compound & space group & case & theory & remark & result \\
\hline
Pca2₁ Hf0.5Zr0.5O2 with 12.5% Pr on cation sites, compensated by vacancies on 3.12% of O sites & - & stress-free, one quasi-random Hf14Zr14Pr4O62 cell, single domain, axis 1 the long one and 3 along the polarization as counted from fluorite & r2SCAN & not checked against measurements & 33 component of the piezoelectric strain tensor d -1.3 pm/V; 31 component of the piezoelectric strain tensor d -0.8 pm/V; 32 component of the piezoelectric strain tensor d -2.6 pm/V; 15 component of the piezoelectric strain tensor d 0.9 pm/V; 24 component of the piezoelectric strain tensor d 9.2 pm/V; d33,f (clamped film, along c) -2.48 pm/V \\
Fe & Im-3m & cleavage through a sheet of Sb on Fe sites in the (100) plane, 3.22 Sb per nm² or 1 per 4 primitive cells of the plane, neutral cell, cut between atomic planes 1.39 Å apart & PBEsol & - & maximum local magnetic moment at a rigid opening of 2.2 Å 2.89 μ_B; largest local moment μ_max in the unrelaxed, widely separated halves 2.87 μ_B \\
unsupported (101) nanosheet comprising 6 cationic layers of t-ZrO2 (P42/nmc) & - & indexed on a 3.6 × 3.6 × 5.2 Å cell, bare, doped with 2 Dy for Zr and 1 O vacancy per 45 Å² cell, dopants in the second cation layer & r2SCAN+rVV10 & not checked against measurements; the k-mesh can miss a band edge; 4f levels left out & E_vac − E_VBM at the surface closest to the dopants 6.12 eV; ionization energy (IE) on the side opposite the dopants 7.14 eV; dopant-side electron affinity 1.97 eV; χ (surface far from the dopants) 3.00 eV; calculated band gap (counting any surface states) 4.1 eV \\
monoclinic O2Zr & - & zirconium-site molybdenum, in its lowest form at each charge & r2SCAN & the supercell may bias an open shell's anisotropy; not checked against measurements & biaxial strain coefficient of the formation energy ((001) plane, tensile strain positive) in charge state +1, Fermi energy at the valence-band maximum 122 meV/%; formation energy change per unit tensile strain under [100] uniaxial stress, q = +1, E_F at the valence band maximum 63 meV/% \\
Mo(CH2CHCH2)3 on Mo(110) with 9.1 preadsorbed O atoms per nm² & - & 1.75 nm² cell & rev-vdW-DF2 & this method missed its lab check on clean surfaces & formation energy (reference species: Mo(s), CH4(g), H2(g)) 7.24 eV; adsorption energy penalty vs. the clean surface (positive = weaker binding) 1.71 eV \\
amorphous Ga-Zn oxide (Ga:Zn = 5:1) & - & O atom (bonded to 3 Ga at 1.84 to 2.02 Å), defect-free, quenched sample 4 & HSE06 on r2SCAN geometries & such values missed their lab check; a learned potential made the glass & ¹⁷O quadrupole coupling constant (C_Q) -4.96 MHz \\
sapphire (Al2O3) & - & native oxygen interstitial next to aluminum-site yttrium, in its lowest form at each charge & r2SCAN & the supercell may bias an open shell's anisotropy; not checked against measurements & lowest principal value of the elastic dipole tensor for q = +1, E_F = E_VBM (positive = expansive) 29.5 eV; intermediate principal component of the defect elastic dipole in charge state +1, Fermi energy at the valence-band maximum, positive for a defect that expands the host 32.8 eV; largest principal value of the elastic dipole tensor in charge state +1 with the Fermi level at the VBM (positive for lattice expansion) 43.5 eV \\
cubic GaP & - & phosphorus vacancy defect next to gallium-site cadmium, charge +1, spin 1/2, about Cs symmetry, nucleus: Ga with 4 P at 2.36 to 2.39 Å, 3.68 Å from the atom with the most spin, mean of 2 alike, the higher in isotropic coupling's size of 2 such & PBEsol on HSE06 geometries & this charge is never the stable one & net spin within the atom's Voronoi cell 0.007 electrons \\